{"compound": "W solute at the (202̄1)[12̄10] STGB in hcp Ru", "system": "replacing Ru, 4.18 solute atoms per nm²", "method": "r2SCAN meta-GGA", "shortest tungsten-ruthenium distance [angstrom]": 2.69, "nearest-neighbor W-W distance (shortest) [angstrom]": 2.70, "net Bader charge of the W solute atom [e]": 0.71, "expansion normal to the boundary relative to the clean boundary [angstrom]": 0.04}